Calculated properties

hybrid DFT (HSE06) predicts that a H(O) center in monoclinic HfO2 (on the 4e site with 3 Hf + 1 O neighbours at a mean 2.19 Å) (remark: a charge may not be stable; this method missed its lab check on levels) has a zero phonon line (hole capture at charge 0) of 5.26 eV, a relaxation energy (hole capture at charge 0) of 1.02 eV, a mean phonon energy (hole capture at charge 0) of 66 meV, a lower bound on the Huang Rhys factor (hole capture at charge 0) of 15.6, a classical barrier to nonradiative capture (hole capture at charge 0) of 4.40 eV and an emission peak if radiative (hole capture at charge 0) of 4.24 eV.
hybrid DFT (HSE06) gives an Al(C) center in beta-SiC (remark: not checked against measurements) a zero phonon line (hole capture at charge -1) of 1.79 eV, a relaxation energy (hole capture at charge -1) of 0.35 eV, a mean phonon energy (hole capture at charge -1) of 80 meV, a lower bound on the Huang Rhys factor (hole capture at charge -1) of 4.4, a classical barrier to nonradiative capture (hole capture at charge -1) of 1.45 eV and an emission peak if radiative (hole capture at charge -1) of 1.43 eV.